Crystal	Symmetry	System	Theory	²⁵Mg nuclear quadrupole coupling constant [MHz]	Voronoi spin population of the atom [electrons]
MgO	Fm-3m	B_{Mg}-B_{Mg} complex, charge -1, spin 1/2, about C2v symmetry, nucleus: Mg with 6 O at 2.03 to 2.18 Å, 2.67 Å from the atom with the most spin, mean of 4 alike	r²SCAN on HSE06 geometries	5.80	0.002